We ran hybrid DFT (HSE06) on the (110) surface of SrGeN2 (space group I-42d) (6.0 Å film) and found that its average nearest-neighbor distance is 1.997 angstrom, its slab thickness between the outermost nuclei is 4.774 angstrom and its smallest interatomic separation is 1.742 angstrom.
We ran DFT (PBEsol) on As on the Se site (4-fold site) in CuBiSe₂ (space group #62) (on 1 of 16 sublattice sites) and found that its substitution energy E_sub is 1.01 eV.
When neutral Mg on the Pd site (site 4 of 5) in MgTiPd₁₄ (space group #123) (32-atom supercell, referenced to the pure elements) is calculated with DFT (r2SCAN), the ΔEf is -0.96 eV.
When a (010)-oriented surface of Pb₃SnSe₂Te₂ (space group #8) (t_film = 6.6 Å) is calculated with DFT (PBEsol), the IP is 4.40 eV.
When Fe on the Mn site in tetragonal MnRh₂Sb (on 1 of 8 sublattice sites) is calculated with DFT (r2SCAN), the unit-cell edge length a is 4.141 angstrom, the lattice parameter c is 7.118 angstrom, the mean dopant–neighbour distance over the 12 closest atoms is 2.775 angstrom and the change in average atomic volume is -0.265 %.
We ran DD-r²SCANH on SrBi₂Al₂O₇ (space group #155) and found that its calculated max. energy gap near EF is 6.000 eV and its calculated HOMO-LUMO energy gap ΔEHL is 6.000 eV.
We ran DFT (r2SCAN) on C on the N site in Zr₅Ge₃N (space group #193) (on 1 of 4 sublattice sites) and found that its unit-cell edge length a is 8.002 angstrom, its lattice parameter c is 5.683 angstrom, its mean dopant–neighbour distance over the 6 closest atoms is 2.337 angstrom and its change in average atomic volume is 0.566 %.
When AlGaTiO₅ (space group #36) is calculated with DFT (r2SCAN), the effective mass of electrons is 2.80 m0.
We ran hybrid DFT (HSE06) on a (111)-oriented slab of TaRh₃ (thickness t ≈ 11 Å) and found that its N(E) within ~0.2 eV of EF is 0.634 states/eV per atom.
We ran GAM on a neutral Ru vacancy (next to 6 Al, 2 Nb and 6 Ru) in NbRu₅NiAl₅ (space group #119) (24-atom supercell, referenced to the pure elements) (remark: doubtful: it includes the strain energy of another functional's geometry) and found that its ΔEf is 3.38 eV.
We ran HSEsol on vacancy-ordered double perovskite rubidium hexaiodopalladate(IV) and found that its calculated VBM–CBM gap is 0.50 eV.
We ran hybrid DFT (HSE06) on O on the N site in Sc₃SnCN (space group #164) (on 1 of 6 sublattice sites) and found that its N(E) within ~0.4 eV of EF is 0.286 states/eV per atom.
When Cs2GeF2Br3Cl (space group Fmm2) is calculated with DFT (r2SCAN), the effective mass of electrons is 0.68 m0.
We ran DFT (r2SCAN) on the (11-20) surface of Hf2GeN (space group P63/mmc) (8.0 Å film) and found that its work function Φ is 3.48 eV.
We ran DFT (PBEsol) on Ge substituting for In (next to 2 In and 10 Sr) in Sr7In3O2 (space group P2/m) (1 in 6) and found that its N(E) within ~0.4 eV of EF is 0.391 states/eV per atom.
When a sheet of HfZr2S3Se3 (space group R3) (3 layers) is calculated with r²SCAN+D3(BJ), the hole conductivity effective mass (directional harmonic mean) is 0.239 m0.
When a (010)-oriented surface of Ag₂TlAsS₄ (space group #23) (t_film = 6.8 Å) is calculated with hybrid DFT (HSE06), the calculated VBM–CBM gap is 2.56 eV.
We ran SevenNet-0 (machine-learned potential) on GdSbO₄ (space group #13) and found that its bulk modulus B is 109 GPa.
We ran DFT (PBEsol) on a (010)-oriented surface of SmOF (samarium oxide fluoride) (space group #62) (t_film = 3.7 Å) (remark: doubtful: the gap is so narrow that the bands may be crossed or inverted) and found that its calculated VBM–CBM gap is 0.03 eV.
We ran DFT (PBEsol) on VW₃Pd₂ (space group #99) and found that its N(E) within ~0.4 eV of EF is 0.831 states/eV per atom, its shear modulus (VRH average) is 65.47 GPa, its E_Hill is 181.5 GPa, its excess enthalpy over a mechanical mixture of P4/nmm V₂Pd and P4/nmm W₂Pd is 20.15 meV per atom, its Poisson's ratio (Voigt–Reuss–Hill average) is 0.386 and its longitudinal sound speed in the polycrystalline material is 4.818 km/s.
When Y₅Si₃ (space group #193) is calculated with optB86b-vdW, the N(E) within ~0.4 eV of EF is 0.671 states/eV per atom.
We ran r²SCAN+rVV10 on Co on the Ir site in IrTe₆Br₃ (space group #167) (on 1 of 4 sublattice sites) and found that its calculated max. energy gap near EF is 1.253 eV and its calculated HOMO-LUMO energy gap ΔEHL is 1.253 eV.
When a neutral Sn vacancy in Sr₂SbSnAs (space group #2) (30-site supercell) is calculated with optB88-vdW, the calculated max. energy gap near EF is 0.278 eV and the calculated HOMO-LUMO energy gap ΔEHL is 0.278 eV.
We ran hybrid DFT (HSE06) on a (100)-oriented surface of AuAl (space group #62) (t_film = 15.5 Å) and found that its work function Φ is 4.31 eV.